Simulation summary

## cleavage of the Si–N bond of the silicon nitride cluster model Si(NH2)3-NH2 by HF in aqueous solution, 1 further explicit water, etchant at 1 mol/L, associative path
LC-ωPBE-D3(BJ)/SMD//B3LYP-D4 results
remark: this method missed its lab check; the change with temperature is unreliable; ωB97M-V's Si-N barriers are far below those from measured etch rates
log10 of the Eyring rate per bond in s⁻¹ (80 °C, 1 mol/L of etchant): 9.8